At the DFT-HSE06 level, CdSe₃TeZn₃ (Cm, #8) (-3% [001] uniaxial strain) shows a lattice constant a of 15.55 Å, a lattice constant b of 4.214 Å, a lattice constant c of 7.032 Å, a density of 5.440 g/cm³, a mean distance to the nearest neighbour of 2.522 Å and a shortest distance from Te to its first shell of neighbours of 2.588 Å.

At the DFT-PBEsol level, Mg2ZnCdSe4 (Cm) shows a volume of 25.6 Å³/atom.

At the DFT-r2SCAN level, Cu₂IrTi (Fm3̄m, #225) shows a density of states within about 0.2 eV of the Fermi level of 1.364 states/eV per atom, a mean Fermi velocity of 2.315 10⁵ m/s, a Drude plasma energy (mean over directions) of 4.759 eV and a resistivity times mean free path, ρλ (mean over directions) of 7.066 10⁻¹⁶ Ω m².

At the DFT-PBEsol level, Cd₈S₂Se₃Te₃ (P1, #1) shows a mean electron mass of 0.07 m_e.